Computed values

When TiCpCl3 adsorbed on Si-terminated TiSi(210) (axes b < c < a) is calculated with rev-vdW-DF2, the nearest surface Si distance from adsorbate Ti is 2.45 angstrom, the nearest surface Ti distance from adsorbate Cl is 2.36 angstrom, the longest Ti-C bond length in the adsorbate is 2.44 angstrom, the max. C-C bond length (adsorbate) is 1.42 angstrom and the longest Ti-Cl bond length in the adsorbate is 2.62 angstrom.
We ran rev-vdW-DF2 on Ti(CH3CH(CH3)O)3(CH3C(CH3)O) adsorbed on Si-terminated C54-TiSi2(111) and found that its nearest surface Si distance from adsorbate Ti is 2.81 angstrom, its shortest titanium-titanium bond from adsorbate to surface is 2.98 angstrom, its nearest surface Si distance from adsorbate O is 1.74 angstrom, its nearest surface Si distance from adsorbate C is 2.04 angstrom, its max. C-C bond length (adsorbate) is 1.53 angstrom and its longest Ti-O bond length in the adsorbate is 2.15 angstrom.
We ran r2SCAN+rVV10 on TiBr4 adsorbed on the clean NiSi(010) surface, indexed in the Pnma setting with b shortest (intact molecule, surface coverage 0.89 nm^-2) (remark: the thin slab distorts; the surface is metastable, as it has a lower form; at best metastable, as a reacted form is lower in r2SCAN+rVV10) and found that its minimum Ti-Si distance between adsorbate Ti and surface Si is 2.58 angstrom, its minimum Br-Ni distance between adsorbate Br and surface Ni is 2.42 angstrom, its minimum Br-Si distance between adsorbate Br and surface Si is 2.37 angstrom and its largest Br-Ti bond length change upon adsorption is 0.368 angstrom.
When TiCl4 on unpassivated CoSi2(111), Si-Co-Si trilayer-terminated (intact molecule, surface coverage 0.91 nm^-2) is calculated with r2SCAN+rVV10 (remark: at best metastable, as a reacted form is lower in r2SCAN+rVV10), the minimum Ti-Si distance between adsorbate Ti and surface Si is 2.89 angstrom, the minimum Ti-Co distance between adsorbate Ti and surface Co is 2.43 angstrom, the minimum Cl-Si distance between adsorbate Cl and surface Si is 2.25 angstrom and the largest Ti-Cl bond length change upon adsorption is 0.299 angstrom.